First-principles data

## monoclinic Sn3Ge4Si5 in Pm, #6, C_{Ge} center (next to 2 Ge and 2 Si), 1/8 substitution
LDA results
remark: doubtful: it includes the strain energy of another functional's geometry
substitution energy: 2.9 eV

## trigonal mercuric oxide in P3_221, #154, Se_{O} center, 1/12 substitution
vdW-DF2 results
substitution energy: 1.1 eV

## Cu2Sb-type MnAlGe in P4/nmm, Ru substituting for Mn, 1 in 8
HSE06 results
remark: doubtful: it includes the strain energy of another functional's geometry
substitution energy: -1.4 eV

## cubic yttrium hexaboride in Pm-3m, #221, Pd_{Y} center, 1/4 substitution
MACE-MPA-0 (machine-learned potential) results
substitution energy: 4.4 eV

## wurtzite-derived magnesium germanium nitride, Cd_{Ge} center, 1/8 substitution
TM results
remark: doubtful: it includes the strain energy of another functional's geometry
substitution energy: 5.5 eV

## W3MoGe2Si6 in C2/m, Ga substituting for Si (next to 3 Mo, 5 Si and 2 W), 1 in 18
r2SCAN+D3(BJ)-ATM results
substitution energy: 0.5 eV

## hexagonal NpIrSn in P-62m, #189, Bi_{Sn} center, 1/9 substitution
PBEsol results
substitution energy: 0.9 eV

## monoclinic Sn3Ge2Si7 in Pm, #6, C_{Ge} center (next to 2 Si and 2 Sn), 1/4 substitution
PET-OMat-S (machine-learned potential) results
substitution energy: 1.5 eV

## rhombohedral LaYSbTe in R3m, #160, Mn_{Sb} center, 1/7 substitution
MACE-MPA-0 (machine-learned potential) results
substitution energy: 4.0 eV

## cubic Zr4Co7Ge6 in Im-3m, #229, Ca_{Zr} center, 1/8 substitution
AM05 results
remark: doubtful: it includes the strain energy of another functional's geometry
substitution energy: 1.5 eV

## NbIr4Al5 in P4/mmm, Cd substituting for Al (site 3 of 3), 1 in 20
PBEsol results
substitution energy: 2.6 eV

## rhombohedral SrRu2IrGa4 in R-3m, #166, Pt_{Ir} center, 1/4 substitution
SCAN+rVV10 results
remark: doubtful: it includes the strain energy of another functional's geometry
substitution energy: -0.6 eV

## tetragonal CaRhN in P4/mmm, #123, C_{N} center, 1/8 substitution
PBEsol results
substitution energy: 1.9 eV

## orthorhombic Sc2Ni5Cu5 in Pmmm, #47, La_{Sc} center (next to 10 Cu and 8 Ni), 1/4 substitution
r2SCAN+SOC results
substitution energy: -0.1 eV

## tetragonal Ta3Mo3CN3 in P4mm, #99, vanadium-for-Mo substitution (next to 2 N), 1/12 substitution
MACE-MPA-0 (machine-learned potential) results
substitution energy: -0.5 eV

## stannite Cu2HgSnS4, Mg_{Cu} center, 1/8 substitution
PBEsol results
substitution energy: -1.4 eV